Simulation summary

We ran r²SCAN+rVV10 on SrSi (Immm) and found that its modulus of rigidity (G) is 34 GPa and its modulus of elasticity is 83 GPa.